{"compound": "RbAgReBr6", "space_group": "P-31c", "method": "r2SCAN+rVV10", "nearest neighbours (Re–Br) [Å]": 2.52, "nearest neighbours (Ag–Br) [Å]": 2.85, "nearest neighbours (Rb–Br) [Å]": 3.35}
{"compound": "LaZnGeO", "space_group": "P4/nmm", "method": "DFT (r2SCAN)", "interband ε2 (3 eV)": 20, "interband ε2 (5 eV)": 6.9}
{"compound": "PbSnS2", "space_group": "Pmc21", "system": "Sn-119 Moessbauer spectrometry", "method": "r2SCAN+rVV10", "isomer shift against CaSnO3 or SnO2 (Sn) [mm/s]": 3.11, "quadrupole splitting (Sn) [mm/s]": 1.33, "field gradient Vzz (Sn) [×10²¹ V/m²]": -16.0, "field gradient's asymmetry (Sn)": 0.18}
{"compound": "CuAgIn2", "space_group": "Imm2", "method": "DFT (r2SCAN)", "colour CIELAB (L*)": 88, "colour CIELAB (a*)": 1, "colour CIELAB (b*)": -2, "colour CIELAB (C*)": 2}
{"compound": "Rh3Zn2Ge", "space_group": "P-3m1", "method": "DFT (r2SCAN)", "states at the Fermi level per eV per atom of its element (Rh 4d)": 0.34, "states at the Fermi level per eV per atom of its element (Zn 3d)": 0.008, "states at the Fermi level per eV per atom of its element (Ge 4s)": 0.025, "states at the Fermi level per eV per atom of its element (Ge 4p)": 0.091}
{"compound": "Pt14CuGa", "space_group": "Amm2", "method": "DFT (r2SCAN)", "resistivity times mean free path along worst axis [×10⁻¹⁶ Ω m²]": 16.7}
{"compound": "NbAgZn6", "space_group": "P4/mmm", "method": "DFT (r2SCAN)", "states at the Fermi level [per eV per atom]": 0.40}
{"compound": "Nb2CrPt9", "space_group": "P4/mmm", "method": "DFT (r2SCAN)", "net magnetic moment [μB per atom]": 0.35}
{"compound": "Y4AsS3", "space_group": "I4/mmm", "method": "DFT (r2SCAN)", "plasma frequency [eV]": 5.67, "rms Fermi velocity [×10⁵ m/s]": 8.37, "resistivity times mean free path [×10⁻¹⁶ Ω m²]": 13.3, "lowest plasma frequency [eV]": 5.29, "highest plasma frequency [eV]": 5.85, "resistivity times mean free path along best axis [×10⁻¹⁶ Ω m²]": 12.6}
{"compound": "Rb2Li2PaTe4", "space_group": "C2/m", "method": "hybrid DFT (HSE06)", "computed band gap [eV]": 2.17}
{"compound": "Sr2AgSi3", "space_group": "Fmmm", "method": "DFT (r2SCAN)", "interband ε2 (3 eV)": 13, "interband ε2 (5 eV)": 7.2}
{"compound": "SrLa2Mn2O7", "space_group": "I4/mmm", "method": "r2SCAN+U", "net magnetic moment [μB per atom]": 0.67}
{"compound": "C12H8CuN4S2", "space_group": "C2/c", "method": "r2SCAN+rVV10", "field gradient Vzz (Cu) [×10²¹ V/m²]": -8.10, "field gradient's asymmetry (Cu)": 0.03, "quadrupole coupling size (Cu) [MHz]": 43.1, "highest NQR line (Cu) [MHz]": 21.6, "field gradient Vzz (S) [×10²¹ V/m²]": 20.6, "field gradient's asymmetry (S)": 0.06}
{"compound": "MgTaF6", "space_group": "C2/m", "method": "DFT (r2SCAN)", "site moments (Ta) [μB]": 0.40}
{"compound": "MoSe2", "space_group": "P-6m2", "method": "r2SCAN+rVV10", "electrons per atom (filled shells, Mo 4d)": 5.2, "band centre from the valence band top (filled shells, Mo 4d) [eV]": -2.75, "electrons per atom (filled shells, Se 4p)": 4.2, "band centre from the valence band top (filled shells, Se 4p) [eV]": -3.25}
{"compound": "LaRh5SbP2", "space_group": "P4/mmm", "method": "DFT (r2SCAN)", "shear modulus [GPa]": 25.9, "Young's modulus [GPa]": 73.7, "Poisson ratio": 0.42, "density [g/cm³]": 8.42, "hydrostatic bulk modulus [GPa]": 158, "universal anisotropy index": 22}